DFT results

crystal & space group & case & theory & remark & result \\
\hline
ZrO2 & Pca21 & Sc on Zr's site & r²SCAN with HSE06 band edges & further charges may be stable & transition level above valence band (+1/-1) 0.94 eV; transition level below conduction band (+1/-1) 4.56 eV \\
alpha-quartz GeO2 & P3121 & F on O's site next to interstitial H & r2SCAN & - & transition level above valence band (+2/0) 2.51 eV \\
Mg2OSe & Pmmn & Mg vacancy, site 2a at 0.25 0.25 0.17 & r²SCAN with HSE06 band edges & further charges may be stable & transition level above valence band (-1/-2) 0.80 eV; transition level below conduction band (-1/-2) 2.77 eV \\
c-silicon & - & aluminum-silicon pair (Al_Si–Si_i) & HSE06 & Al_Si–Si_i(+2) has rearranged away from the named sites; Al_Si–Si_i(+1) has rearranged away from the named sites & transition level above valence band (+2/+1) 0.21 eV; transition level below conduction band (+2/+1) 0.94 eV \\
monoclinic AgIr(SO4)2 & C2/m, No. 12 & strontium replacing silver (SrAg) & DD-RSH-CAM & further charges may be stable & transition level above valence band (+1/0) 3.63 eV; transition level below conduction band (+1/0) 2.24 eV \\
3C-silicon carbide & F-43m, No. 216 & nickel replacing silicon (NiSi) & HSE06 & - & transition level above valence band (+2/+1) 0.15 eV; transition level below conduction band (+2/+1) 2.08 eV; transition level above valence band (+1/0) 0.54 eV; transition level below conduction band (+1/0) 1.69 eV; transition level above valence band (0/-1) 0.99 eV; transition level below conduction band (0/-1) 1.24 eV \\
tetragonal CuHg2BS4 & I-4, No. 82 & missing copper atom (VCu) & DD-RSH-CAM & - & transition level above valence band (0/-1) 0.61 eV; transition level below conduction band (0/-1) 0.89 eV \\
orthorhombic Ba4SeS3 & Cmmm, No. 65 & nitrogen replacing sulfur (NS), Wyckoff 2d, x = 0, y = 0, z = 0.5 & r²SCAN+rVV10 with HSE06 band edges & - & transition level above valence band (0/-1) 1.90 eV; transition level below conduction band (0/-1) 1.09 eV \\